DFT results

Q: What does HSE06 give for S2 Y1 (C2/m)?
A: The calculated bandgap is 2.87 eV.

Task: estimate the PBEsol+DMFT result for a (001) film of Rh3Ni4 (about 12 Å thick ({100} on the underlying cubic axes), with Ru for the outermost Rh).
Answer: calculated bandgap 0.00 eV

Task: estimate the BEEF-vdW result for a (11-20)-oriented surface of Lu1 O2 Rb1 (P63/mmc) (6.8 Å film).
Answer: calculated bandgap 1.47 eV

Task: estimate the HSE06 result for C1 N1 S1 Tl1 (Pbcm).
Answer: calculated bandgap 2.66 eV

Q: What does MVS give for the (001) surface of CsAlSe2 (C2/c) (5.5 Å film)?
A: The calculated bandgap is 3.76 eV.

Q: What does HSE06 give for a (100)-oriented slab of Nb8 Ta1 (about 10 Å thick)?
A: The calculated bandgap is 0.00 eV.

Task: estimate the r²SCAN result for MgBeCd4Zn2Te8 (Cm).
Answer: calculated bandgap 1.49 eV

Task: estimate the HSE06 result for a (11-20)-oriented surface of In1 S2 Te1 (R-3m) (13.2 Å film).
Answer: calculated bandgap 0.00 eV